PBEsol predicts that a hydrogen substitutional on carbon in 4H-SiC (polytype 4H, site C(k), defect charge -1, H off-site after relaxation) (remark: from a small supercell, whose images affect the defect strongly; rough, as a distortion around the defect is nearly unstable) has a smallest eigenvalue of the on-site force-constant matrix of H of 2.2 eV/Å², an intermediate principal on-site spring constant k_mid of hydrogen of 2.7 eV/Å² and a maximum principal value of the onsite force-constant tensor Φii of the hydrogen atom of 11.9 eV/Å².